Simulation summary

[r²SCAN+rVV10] hydroxylated α-Al2O3(0001), with 15.3 bridging OH per nm², reaction O-H* + Sn(iPr)(NMe2)3 → O-Sn(iPr)(NMe2)2* + HNMe2 (first ligand exchange), 1.37 nm² cell: length of the new Sn-O bond in the product = 2.01 Å
[r²SCAN ΔSCF on r²SCAN+rVV10 geometries] bare Ge(100), with buckled dimers (p(2×2)), Mo atom (in MoO2; bonded to 2 O, and to 2 Ge of the surface) of the adsorbed product of the step MoO2Cl* → MoO2* + Cl* (earlier: MoO2Cl2 dissociates at its bond to Cl), coverage 0.78 per nm² (remark: its lab check passed, but had no case like this; its calibration, in a metal, may not carry over; the product may have lower forms; less sure, as electrons probably drifted into a level that the hole pulls down; less sure for a transition metal in a compound): core-level Mo 3d5/2 binding energy (from the vacuum level of the adsorbate-free surface, calibrated to one measured line) = 233.67 eV